First-principles data

cubic BaSrCr₂O₆ (barium strontium chromium oxide) (space group Fm3̄m), at the lattice parameters of BaSrMo₂O₆; DFT (PBE); net magnetic moment: 0.40 μB/atom
hexagonal SbVSe₄ (space group P6̄m2); PBE+D3(BJ); formation energy: -0.26 eV/atom
trigonal SiSSe (space group P3m1), applied [11̄00]–[0001] shear of +2.25%; DFT (LDA); mean electronic relative permittivity: 8.992; long-wavelength refractive index (mean over directions): 2.999
tetragonal ZrNbN₂ (zirconium niobium nitride) (space group P4/mmm), +3.6% (001) biaxial strain, out-of-plane dimension fixed; MACE-MPA-0 (machine-learned potential); lowest optical phonon at the zone centre (negative if imaginary): -37.78 cm⁻¹